Calculated properties

| compound | system | functional | remark | quadrupole coupling C_Q of ⁶⁷Zn [MHz] |
|---|---|---|---|---|
| amorphous InGaZnO4 | Zn atom (bonded to 4 O; 3.66 Å from the defect) at an O vacancy holding one H (charge -1; as H on metal; the missing O was bonded to 1 In, 1 Ga and 1 Zn; nearest metals Ga at 1.4 Å, In at 1.7 Å, Zn at 2.2 Å, Zn at 3.3 Å and In at 3.5 Å) | HSE06 on r2SCAN geometries | such values missed their lab check; a learned potential made the glass; metals trap two of the electrons, and in HSE06 such forms are almost never as stable as charge +1 | -24.0 |